DFT results

molybdenite (MoS2) [#194], P(S)–W(Mo) center / HSE06 / binding energy (positive if they attract) (Fermi level at the valence band's top): -0.04 eV / binding energy (positive if they attract) (Fermi level at mid-gap): -0.04 eV / binding energy (positive if they attract) (Fermi level at the conduction band's bottom): -0.04 eV / binding energy (positive if they attract) (between neutral defects): -0.04 eV
TiNb2O7(010) surface [#8], terminated by TiNb2O7 over TiNb2O7, from the bulk band edges / r2SCAN / ionization potential: 7.0 eV
K2NiF4-type Ba2RuO4 [I4/mmm], (101) surface, ending in half a plane of O over Ba / r2SCAN / outer atoms move out from slab middle (O): -0.01 Å
As2Se3 [#12], Se(i), at the defect's most favorable μ limit / r²SCAN+rVV10 with HSE06 band edges (remark: further charges may be stable) / formation energy with Fermi level in mid gap: 1.54 eV
Sn0.121Zr0.879Se2 [P-3m1], random alloy / r²SCAN+rVV10 / mixing energy: 20.3 meV/atom / interaction parameter: 0.571 eV per shared site / density: 5.42 g/cm³ / volume above Vegard's law: 0.4 %
SrCa5O6 [C2/m], interstitial O / HSE06 / transition level above valence band (0/-2): 3.36 eV / transition level below conduction band (0/-2): 1.83 eV
Cd5SeS4 [R3m], Tb on Cd's site, site 3a at 0 0 0.8 / HSE06 (remark: 4f levels left out) / transition level above valence band (+1/0): 1.69 eV / transition level below conduction band (+1/0): 0.02 eV
YInF6 [#225], S(F) / r²SCAN with HSE06 band edges (remark: further charges may be stable) / unpaired electrons (charge +3): 0.00 / unpaired electrons (charge +2): 1 / unpaired electrons (charge +1): 0.00 / unpaired electrons (charge 0): 1 / unpaired electrons (charge -1): 0.00
NiPt3(0001) surface [#194], terminated by NiPt3 over NiPt3 / r2SCAN / work function: 5.4 eV
monoclinic perovskite BiScO3, Bi(Sc), 4c site (0.25, 0.25, 0) / r²SCAN with HSE06 band edges (remark: further charges may be stable) / transition level above valence band (+2/0): 1.79 eV / transition level below conduction band (+2/0): 2.10 eV
NbS [#187], dilute Ca(Nb) / r2SCAN / heat of solution at saturation: 1.52 eV / change of volume: 9.3 Å³ per solute atom
Cu2O [Fd-3m], (111) surface, ending in half a plane of Cu over O / r2SCAN / computed gap at face: 0.29 eV
BaAuP(10-10) surface [#194], terminated by a half-occupied layer of Ba over AuP / r²SCAN+rVV10 / tensile surface stress averaged over directions: -0.3 N/m
diamond-cubic Ge, W(Ge) / r²SCAN with HSE06 band edges (remark: further charges may be stable) / transition level above valence band (0/-1): 0.64 eV / transition level below conduction band (0/-1): 0.13 eV
ζ-Fe2N-type V2C, neutral v(V), V-rich / r2SCAN / unrelaxed formation energy: 4.79 eV / change of net moment: 0.0 μB
CuMg2GaS4 [#121], Co(Mg), at the defect's most favorable μ limit / r²SCAN with HSE06 band edges (remark: further charges may be stable) / formation energy with Fermi level in mid gap: -0.08 eV
La4Ni3O10(103) surface [#139], terminated by O over NiO / r2SCAN / work function: 4.7 eV
Ag2SnTe2Se [Cmc21], Sb on Sn's site, in the growth that favours it most / r²SCAN+rVV10 with HSE06 band edges / formation energy with Fermi level at valence band top (charge -1): 0.77 eV
beta-Mg2V2O7, H(i) / HSE06 / transition level above valence band (+1/0): 2.55 eV / transition level below conduction band (+1/0): 1.92 eV / transition level above valence band (0/-1): 3.28 eV / transition level below conduction band (0/-1): 1.19 eV
cubic Laves phase YIr2(110) surface, terminated by a half-occupied layer of Ir over YIr / r2SCAN / tensile surface stress averaged over directions: 2.0 N/m
TmNi4In [F-43m], (111) surface, ending in half a plane of In over 3 Ni / r2SCAN / work function: 4.3 eV
Mg7NiO8 [P4/mmm] / r²SCAN+U / nearest neighbours (Mg–O): 2.09 Å / nearest neighbours (Ni–O): 2.10 Å
ScCoSi2(001) surface [#63], terminated by Si over ScCo / r2SCAN / work function: 4.4 eV
Ag3BiO4 [P-43n], (111) surface, ending in half a plane of Bi over 3 O / r2SCAN / work function: 4.8 eV
Li4SeO5 [C2/c], (110) surface, ending in Li over O, from the bulk band edges / HSE06 / electron affinity: 2.1 eV
BaSiN2 [#64], V(Ba) / r²SCAN with HSE06 band edges (remark: further charges may be stable) / transition level above valence band (-1/-2): 0.70 eV / transition level below conduction band (-1/-2): 3.42 eV
rutile SnO2 [#136], vacancy-assisted diffusion of substitutional S on O sites, q = +2 / r2SCAN / migration barrier (along [0 0 1]): 2.19 eV / top of the highest hop in which the guest moves: 2.05 eV / upper bound on the migration barrier (in all three dimensions): 2.24 eV
HfAs8O18 [#15], N(O), 8f site at (0.05, 0.46, 0.15) / r²SCAN with HSE06 band edges / emission width at 300 K (electron capture at charge 0): 0.75 eV
C14H12N4PbS2(100) surface [#7], terminated by S (out of HS) over a half-occupied layer of C, N and Pb, from the bulk band edges / HSE06 / ionization potential: 7.1 eV
C9H4MnN2O4(10-3) surface [#14], terminated by O (out of C3ONH) over H (out of COH2), C (out of MnC2ON), CH (out of C2OH), CO (out of C2OH), MnCON (out of MnC2ON), COH (out of COH2), C3ONH, 2 C, C3NH (out of C3ONH) and COH2, from the bulk band edges / r²SCAN+rVV10 / electron affinity: 3.4 eV
Sc2Nb(20-1) surface [#12], terminated by Sc over Sc and Nb / r2SCAN / outer atoms move out from slab middle (Sc): -0.21 Å
LiAsF6 [#148], S(F) / r²SCAN with HSE06 band edges (remark: further charges may be stable) / transition level above valence band (+3/+2): 2.51 eV / transition level below conduction band (+3/+2): 5.87 eV / transition level above valence band (+2/+1): 2.86 eV / transition level below conduction band (+2/+1): 5.51 eV / transition level above valence band (+1/0): 3.69 eV / transition level below conduction band (+1/0): 4.69 eV